Simulation summary

With r2SCAN molecular dynamics, we obtain for one impact of a neutral 25 eV Ar atom on pristine TiN(100) (at normal incidence, aiming point 0.1 Å from the center of the largest gap between surface atoms, line of incidence 1.40 and 1.58 Å from two surface N atoms, substrate at 0 K, depths relative to the highest substrate atom, positive into the substrate) (remark: one trajectory, not a mean) a slab KE at t = 204.4 fs of 8.15 eV and a slab KE at t = 246.3 fs of 7.19 eV.